Computed values

1. PtN2 in Pa-3: GGA-PBEsol volume 9.2 Å³/atom
2. Ca2SbPO6 in Cmcm: HSE (remark: doubtful: it includes the strain energy of another functional's geometry) formation energy -2.63 eV/atom
3. AgCu3V6 in Amm2, +2% biaxial strain in the (100) plane: GGA-PBEsol volume 13.3 Å³/atom
4. BaMgZnGa2 in C2: MACE-MPA-0 (machine-learned potential) transverse speed of sound in a polycrystal 2.126 km/s, elastic Debye temperature 241.8 K